Simulation summary

## S5 Te3 V1 Zr1 (P1, No. 1)
DFT-PBEsol results
remark: doubtful
mixing energy relative to ZrVTe₈ and ZrVS₈ in the P422 structure: 21.17 meV atom⁻¹